Computed values

compound; system; theory; remark; result
amorphous InGaZnO4 of low density (5.24 g/cm³); "O vacancy holding one H (charge 0; as H on metal; the missing O was bonded to 2 Ga and 1 Zn; nearest metals Zn at 1.8 Å, Ga at 2.0 Å, Ga at 2.8 Å, Ga at 3.7 Å and Ga at 4.0 Å)"; DFT-r2SCAN; "not checked against measurements; a learned potential made the glass; this form is never the stable one in HSE06"; "overall ESR hyperfine broadening from In, Ga and H nuclei (standard deviation σ) 664.3 mT; standard deviation of the full EPR spectrum due to In, Ga and H hyperfine splittings excluding the largest-contributing nucleus 15.5 mT; normalized participation ratio of the spin density (~170-atom cell) 0.023"
amorphous InGaO_x (In/Ga = 1/5); "O vacancy with one H 2.8 Å away (charge 0; as H on metal; the missing O was bonded to 1 In and 2 Ga; the metals nearest to the vacant site are Ga at 2.1 Å, In at 2.2 Å, Ga at 2.6 Å, In at 2.8 Å and Ga at 3.2 Å)"; DFT-r2SCAN; "not checked against measurements; a learned potential made the glass; this form is never the stable one in HSE06"; "overall ESR hyperfine broadening from In, Ga and H nuclei (standard deviation σ) 477.4 mT; standard deviation of the full EPR spectrum due to In, Ga and H hyperfine splittings excluding the largest-contributing nucleus 66.0 mT; normalized participation ratio of the spin density (~180-atom cell) 0.036"